Simulation summary

| Crystal | Symmetry | Functional | Cell volume per atom [Å³ per atom] |
|---|---|---|---|
| orthorhombic Ga₅P₂AsSb₂ | Imm2 | MACE-MPA-0 (machine-learned potential) | 24.7 |
| monoclinic Hf₂Ti₂Se₇Te | Pm | r²SCAN+D3(BJ) | 24.3 |